Computed values

compound  space group  method  magnetic moment per atom [Bohr magnetons per atom]
tetragonal Sr3Ta2O7  No. 139  DFT-PBEsol  0.00
tetragonal Fe3Co4Ga  No. 123  DFT-PBEsol  1.76